According to MACE-MPA-0 (machine-learned potential), ordered Cr3Sn0.5Si0.5 (Pm-3) has a mixing energy relative to Cr3Si and Cr3Sn in the Pm-3n structure of 29.28 meV atom⁻¹.